{"compound": "amorphous SiO2 with 4.1×10¹⁴ OH/cm²", "system": "reaction [C4H11O2Si]* + Ru(tmm)(CO)3 → [C4H11O2Si]Ru(tmm)(CO)2* + CO (Ru(tmm)(CO)3 = tricarbonyl(trimethylenemethane)ruthenium) at a full inhibitor layer of butyltrihydroxysilane (bound by Si(nBu)(OH)3 + H* → SiC4H11O2* + H2O; 2.8 per nm²), at a gas pressure of 10 Pa, in a 1.45 nm² simulation cell", "method": "transition-state theory on r2SCAN+rVV10", "remark": "not checked against measurements; one patch of a glass that a learned potential made; the separated products may be too high; the slab has a lower form; with estimated vibrations", "kB T² d ln k_des/dT for the gaseous product at 250 °C [eV]": 0.26, "log10 of the attempt frequency for desorption of the volatile product in s⁻¹ at 250 °C": 15.1, "base-10 logarithm of the product desorption rate constant in s⁻¹ at 250 °C": 12.6}